Crystal  Symmetry  System  Functional  Remark  E_f [eV/atom]  experiment
LiSbO2  P21/m  -  r2SCAN+D3(BJ)  -  -1.79  -
Ir3Rh3Pt2Al8  Fmm2, no. 42  Fmm2 order with 71% unlike pairs  rev-vdW-DF2  doubtful: it includes the strain energy of another functional's geometry  -0.94  -
SnSi5  R32  -  DFT-r2SCAN  -  0.10  -
Ta2RhNi8  C2/m  -  DFT-HSE06  doubtful: it includes the strain energy of another functional's geometry  -0.17  -
Cd4SSe2Te  P2/m, no. 10  -  PET-OMAD-S (machine-learned potential)  -  -0.40  -
Li2AgAsI6  R-3, no. 148  -  DFT (LDA)  doubtful: it includes the strain energy of another functional's geometry  -0.91  -
W2Ru7Co  P3m1, no. 156  -  DFT (LDA)  doubtful: it includes the strain energy of another functional's geometry  0.09  -
CuGa2Te4  I-42m, no. 121  started as I-42m  PET-OMAD-S (machine-learned potential)  -  -0.21  -
Cr3Fe5  Cmmm, no. 65  -  optPBE-vdW  doubtful  0.09  -
MgPbSe2  P4/mmm, no. 123  -  BEEF-vdW  -  -0.78  -
ZrGe3  Cmcm, no. 63  -  DFT-PBEsol  -  -0.47  -
V2W7  P-3m1, no. 164  -  DFT-r2SCAN  -  -0.09  -
Ti3VSe3Te5  P3m1, no. 156  -  r2SCAN+rVV10  -  -0.80  -
NbIrAgAl  P42/mmc  -  PET-OMat-S (machine-learned potential)  -  -0.19  -
La5Cd2Sn  I4/mcm  -  DFT-PBEsol  -  -0.37  -
PuPt3  P4/mmm  -  DFT-r2SCAN  not the ground state  -0.93  PuPt3 (Pm-3m): formation enthalpy = -219 kJ/mol (298 K, Knudsen effusion mass spectrometry)
RuCoPt2Al6  P3m1, no. 156  -  DFT-HSE06  -  -0.76  -
Ni6InGaN  P42/mmc  -  PET-OMat-S (machine-learned potential)  -  -0.18  -
PbCdSTe  R3m, no. 160  -  LAK  doubtful: it includes the strain energy of another functional's geometry  -0.56  -
Pb3GeSe4  Pm, no. 6  P1 order  N12  doubtful: it includes the strain energy of another functional's geometry  -0.24  -
MoSnSe4  Imm2  -  MS0  doubtful: it includes the strain energy of another functional's geometry  -0.17  -
CaCrCoC2  I-4m2, no. 119  -  MS-PBEl  -  0.02  -
LiScTaCoCu2Al3  Pm, no. 6  -  DFT-PBEsol  -  -0.23  -
ThRhP  F-43m, no. 216  -  DFT-PBEsol  -  -1.00  -